First-principles data

tetragonal GeSi3 [#115], iron-on-silicon substitution, an ordered alloy, on the 2g site with 2 Si + 2 Ge neighbours at a mean 2.38 Å
functional: DFT-r2SCAN
minimum Fe–Si interatomic distance in charge state 0: 2.36 Å
Fe dopant offset from the lattice site at q = 0: 0.04 Å